Simulation summary

- layered hexagonal (held flat) AlN with Mg on 16.7% of the cation sites and Ti on 16.7% of the cation sites, clamped to the wurtzite phase's (0001) plane at -2% biaxial strain, one quasi-random Al32Mg8Ti8N48 cell: DFT (r2SCAN) (remark: not checked against measurements) energy relative to the wurtzite film 415.4 meV per formula unit